First-principles data

## 4H-silicon carbide, interstitial Li atom, 4H polytype, +1 charge state, defect concentration 1×10²⁰ cm⁻³, free-carrier scattering neglected, RTA at 300 K
r2SCAN + T-matrix and Boltzmann transport results
remark: this method missed its lab check on dopants that give free carriers; the defect's scattering is probably a little low
phonon frequency at 50% thermal conductivity accumulation: 4.3 THz
phonon mean free path at 50% cumulative thermal conductivity: 980 nm